Calculated properties

Calculations on rocksalt BN with DFT (LDA) (remark: doubtful: it includes the strain energy of another functional's geometry) yield an energy relative to the wurtzite structure of 1697 meV/atom.

Calculations on orthorhombic Al$_{4}$CuIrRu$_{2}$ in No. 47 (under biaxial strain of +2.25% in the (100) plane, other dimensions fixed) with DFT-PBE (remark: doubtful) yield an energy relative to the unstrained cell of 16.28 meV/atom.

Calculations on Ti3Zn5 in P4/mmm with DFT-PBEsol (remark: doubtful) yield a net magnetic moment of 0.1 μB/atom.

Calculations on rhombohedral AlBiO$_{3}$ in No. 160 (under 2.5 GPa pressure) with rVV10 (remark: doubtful: it includes the strain energy of another functional's geometry) yield an enthalpy relative to the R3c structure of 14.09 meV/atom.

Calculations on 2H delafossite AlAuO$_{2}$ (under biaxial strain of +1% in the (0001) plane, other dimensions fixed) with HSE06@PBE yield a theoretical smallest direct gap of 2.521 eV.

Calculations on WMoN2 in P63/mmc with DFT-PBEsol yield a density of states within about 0.2 eV of the Fermi level of 0.354 states/eV per atom.

Calculations on alpha-SnO in No. 129 (under biaxial strain of +3.6% in the (001) plane, other dimensions fixed) with PBE+D3 yield an energy relative to the unstrained cell of 21.66 meV/atom and a mean in-plane stress, positive in tension of 4.815 GPa.

Calculations on Ge2SbAuTe5 in P3m1 (-2% biaxial strain in the (0001) plane) with DFT-PBE yield a lattice constant a of 4.166 Å, a lattice constant c of 16.59 Å, a density of 7.339 g/cm³, a mean distance to the nearest neighbour of 2.933 Å, a shortest distance from Au to its first shell of neighbours of 2.800 Å and a longest distance from Au to its first shell of neighbours of 2.958 Å.